When Bi3SbTeSe3S4 (space group Cm, monoclinic) is calculated with vdW-DF-cx, the atomic volume is 26.4 Å3/atom.

We ran r2SCAN+D4 on Ta5O11Cl2 (space group Amm2, orthorhombic) and found that its atomic volume is 15.6 Å3/atom.

When Sc8GeTe12 (space group P-3m1) is calculated with r2SCAN+rVV10, the atomic volume is 28.9 Å3/atom.

We ran r²SCAN on intermetallic Fe4Pt3Au (space group I4/mmm, tetragonal) and found that its atomic volume is 14.2 Å3/atom.